{"compound": "Sr2AuAl7", "space_group": "P-4m2", "method": "r2SCAN", "mean atomic volume [Å^3/atom]": 22}
{"compound": "Ce₃Cu₄As₄O₂", "space_group": "I4/mmm", "method": "r2SCAN", "mean atomic volume [Å^3/atom]": 17}
{"compound": "Sc4W2Ge3C3", "space_group": "C2/c", "method": "r2SCAN", "mean atomic volume [Å^3/atom]": 15}
{"compound": "CeGeO", "space_group": "I4/mmm", "method": "r2SCAN", "mean atomic volume [Å^3/atom]": 20}
{"compound": "Rb₂LiInP₂", "space_group": "Ibam", "method": "r2SCAN+rVV10", "mean atomic volume [Å^3/atom]": 27}
{"compound": "RbMnTiS₃", "space_group": "P1̄", "method": "r2SCAN", "mean atomic volume [Å^3/atom]": 23}
{"compound": "Rb₃DyBi₂S₆", "space_group": "C2/m", "method": "r2SCAN+rVV10", "mean atomic volume [Å^3/atom]": 28}
{"compound": "Sr4SiAs4", "space_group": "P42/nmc", "method": "r2SCAN+rVV10", "mean atomic volume [Å^3/atom]": 29}
{"compound": "Rb₃Ce₂BiSe₆", "space_group": "C2/m", "method": "r2SCAN+rVV10", "mean atomic volume [Å^3/atom]": 32}
{"compound": "Pd₆AgBi₂", "space_group": "C2/m", "method": "r2SCAN", "mean atomic volume [Å^3/atom]": 17}
{"compound": "Sr2LaAl2Sb4", "space_group": "C2/m", "method": "r2SCAN+rVV10", "mean atomic volume [Å^3/atom]": 31}
{"compound": "CsGaTiO₄", "space_group": "Cm", "method": "r2SCAN", "mean atomic volume [Å^3/atom]": 19}